Formula  Space group  Theory  Result
rhombohedral Y₃Rh₇Cu₂  R-3m, No. 166  r2SCAN meta-GGA  density of states at the Fermi level 0.59 per eV per atom
tetragonal Y₅GaTe₄  I4/m, No. 87  HSE06 hybrid DFT  calculated bandgap energy 0.0 eV
monoclinic Ac₅Mo₂O₁₂  C2/m, No. 12  r2SCAN+U  V/N 17 Å³ per atom
rhombohedral Y₂RuAl₃  R-3m, No. 166  r2SCAN meta-GGA  average Bader volume of Y 16.0 Å³; average Bader volume of Ru 29.2 Å³; average Bader volume of Al 17.9 Å³
cubic RhPtAgSn  F-43m, No. 216  r2SCAN meta-GGA  occupation n_5s per Sn atom 1.4; mean energy of the filled tin 5s states measured from the Fermi level -8.67 eV; occupation n_5p per Sn atom 2.7; mean energy of the filled tin 5p states measured from the Fermi level -4.51 eV
monoclinic BaSb₂S₄  P2₁/c, No. 14  r2SCAN+rVV10  nearest-neighbour bond length d(Sb–S) 2.41 Å; nearest-neighbour bond length d(Ba–S) 3.12 Å
monoclinic Ba₂Yb(BO₃)₂Cl  P2₁/m, No. 11  r2SCAN meta-GGA  elastic stiffness constant C46 -18.3 GPa
monoclinic KZnInSe₃  P2₁/m, No. 11  r2SCAN+rVV10  occupation n_5p per In atom 1.6; occupation n_4p per Se atom 4.9; centre of gravity of the occupied Se 4p states with respect to the top of the valence band -1.84 eV